{"formula": "amorphous SiO2 with 4.1 OH per nm²", "case": "reaction O-H* + HfCp2Me2 → O-Hf(C5H5)2Me* + CH4 (HfCp2Me2 = bis(cyclopentadienyl)dimethylhafnium) at a full inhibitor layer of butylphosphonic acid (bound by BuPO3H2 + OH* → PC4H10O3* + H2O; 3.4 per nm²), less one molecule per cell,, 1.45 nm² cell, gas at 10 Pa", "xc": "transition-state theory on optB88-vdW//r²SCAN+rVV10", "remark": "not checked against measurements; a higher saddle may lie on the way; a spectator ligand has slipped on or left its metal; one patch of a glass that a learned potential made; the slab has a lower form; with estimated vibrations", "log10(r_net / s⁻¹) per site at 150 °C, competing reactions neglected": 0.3, "log10(r_net / s⁻¹) per site at 250 °C, competing reactions neglected": -0.5, "log10(r_net / s⁻¹) per site at 350 °C, competing reactions neglected": -0.9}